Computed values

crystal & space group & system & theory & length of the most stretched Mn–N bond at 17.5% shear strain [Å] & length of the most stretched Mn–N bond at 21% shear strain [Å] & length of the most stretched Mn–N bond at 21.9% shear strain [Å] & length of the most stretched Mn–N bond at 22.8% shear strain [Å] & length of the most stretched Mn–N bond at 24.5% shear strain [Å] \\
\hline
AlN & P63mc & ordered alloy with Mn on 1 of 8 Al sites, wurtzite structure, neutral Al7MnN8 cell of symmetry P3m1, in shear on (10-10) along [-12-10], other stresses relaxed & r2SCAN meta-GGA & 2.073 & 2.114 & 2.127 & 2.151 & 2.233 \\